{"compound": "aqueous cleavage of the Si-N bond of Si(NH2)2F-NHSiH3 (a cluster model of silicon nitride) by H2O2 (keeping its O-O bond)", "system": "3 further explicit waters, etchant at 1 mol/L, associative path", "method": "ωB97M-V/SMD//B3LYP-D4", "remark": "this method missed its lab check; a structure keeps a stray imaginary mode", "Eel(TS2, H transfer) − Eel(separated reactants) [kJ mol⁻¹]": -16.5}